Simulation summary

niobium gallium carbide (R$\bar{3}$m) by r2SCAN+SOC => density of states within about 0.4 eV of the Fermi level 0.454 states/eV per atom